{"formula": "Co3N", "sg": "P6322", "xc": "r2SCAN with spin–orbit coupling", "magnetic anisotropy constant [MJ/m³]": -0.22, "magnetic anisotropy energy [meV per magnetic atom]": -0.018}